DFT results

r²SCAN+rVV10 run on Ca2InGaSe5 (space group #36) finished: mean net atomic charge of Ca from Bader analysis = 1.53 e, mean net atomic charge of In from Bader analysis = 1.23 e, mean net atomic charge of Ga from Bader analysis = 1.06 e, mean net atomic charge of Se from Bader analysis = -1.07 e
r²SCAN+rVV10 run on AgBiSn2Te4 (space group #10) finished: plasma frequency = 1.94 eV, rms electron group velocity at EF = 5.71 ×10⁵ m/s, ρ0 × λ = 80.4 ×10⁻¹⁶ Ω m², lowest plasma frequency ωp = 1.39 eV, plasma frequency along the direction where it is highest = 2.30 eV, product of resistivity and electron mean free path along the most favourable axis = 62.8 ×10⁻¹⁶ Ω m²
r²SCAN+rVV10 run on AgC2O2 (space group P21/c) finished: C46 = -2.5 GPa
DFT-r2SCAN run on Sc2S3 (space group C2/c) finished: avg. Bader vol. (Sc) = 10.0 Å3, avg. Bader vol. (S) = 28.8 Å3